DFT results

Task: estimate the HSE12 result for the tetragonal BaFeRhAs₂ (100) surface (I4̄m2, #119) (4.0 Å slab) (remark: doubtful).
Answer: workfunction 4.30 eV

Task: estimate the r2SCAN+D3(BJ) result for Bi3TeS3 (Cm).
Answer: average volume per atom 27.8 A^3/atom

Task: estimate the DFT-r2SCAN result for SrPdP (P-6m2).
Answer: average volume per atom 22.0 A^3/atom

Q: What does DFT (LDA) give for a neutral Ga vacancy in GaAlBi2 (R3m) (28-atom cell)?
A: The DOS near EF (about ±0.4 eV) is 0.329 states/eV per atom.

Task: estimate the PET-MAD-S 1.6 (machine-learned potential) result for chlorine replacing selenium (6-fold site) in rhombohedral As₈Se₃ (R3̄m, #166) (1 in every 12 substituted) (remark: doubtful: it includes the strain energy of another functional's geometry).
Answer: substitution energy -0.01 eV

Task: estimate the PBEsol+SOC result for a sheet of VSCl (C2/m) (1 layer).
Answer: largest single-site spin moment (m_max) 1.856 Bohr magnetons and magnitude of the largest atomic orbital magnetic moment 0.021 Bohr magnetons

Q: What does PBEsol+DMFT give for a neutral missing cobalt atom in tetragonal CrCoAl₅ (P4/mmm, #123) (28-atom supercell)?
A: The largest local d moment surviving at long times in the paramagnet is 2.677 Bohr magnetons and the largest instantaneous d-shell magnetic moment is 3.133 Bohr magnetons.

Task: estimate the DFT-HSE06 result for Ge substituting for In in SrLa2InN (P2/m) (1 in 6).
Answer: substitution energy -0.30 eV

Task: estimate the DFT-PBEsol result for rhombohedral SrMgNiGa (R3m, #160).
Answer: average volume per atom 22.7 A^3/atom

Q: What does HISS give for the monoclinic ordered Cd₀.₇₅Hg₀.₂₅Se₀.₂₅Te₀.₇₅ (010) surface (Cm, #8) (4.5 Å slab)?
A: The theoretical Eg (direct) is 2.752 eV.

Q: What does DFT-r2SCAN give for Hf substituting for Ti (14-fold site) in TiW (I4/mmm) (1 in 16)?
A: The cell parameter a is 4.513 Å, the cell parameter along the c axis is 12.83 Å, the doped-site bond distance d_avg, averaged over the 14 nearest neighbours is 2.978 Å and the change in average atomic volume is 0.807 %.

Q: What does TASK give for orthorhombic YNiAl₂ (Cmmm, #65)?
A: The DOS near EF (about ±0.2 eV) is 0.507 states/eV per atom.

Q: What does HSEsol give for the rhombohedral Zr₃N (101̄0) surface (R3̄c, #167) (8.1 Å slab)?
A: The DOS near EF (about ±0.2 eV) is 0.551 states/eV per atom.

Q: What does DFT (LDA) give for hexagonal BaRh₆Si₄ (P6̄m2, #187)?
A: The DOS near EF (about ±0.4 eV) is 0.359 states/eV per atom.

Q: What does DFT-HSE06 give for a neutral missing zinc atom (site 1 of 7) in monoclinic ordered Hg₀.₁₂₅Zn₀.₈₇₅S₀.₈₇₅Te₀.₁₂₅ (Pm, #6) (32-atom supercell) (remark: doubtful: the moment doesn't fit the electron count, so bands are partly filled on this k-mesh)?
A: The theoretical largest energy gap near the Fermi level is 1.847 eV, the theoretical occupied-unoccupied gap is 0.000 eV, the total spin magnetic moment of the cell is 0.999 Bohr magnetons and the largest single-site spin moment (m_max) is 0.215 Bohr magnetons.

Q: What does DFT-PBEsol give for monoclinic Ga₅AlN₅P (Cm, #8)?
A: The bulk modulus K is 160 GPa.